VBr3 in P-1 by r2SCAN+U+rVV10 -> spin polarisation of the current along its most favourable direction 0.0 %, maximum altermagnetic spin splitting 0.00 eV, average altermagnetic spin splitting 0.000 eV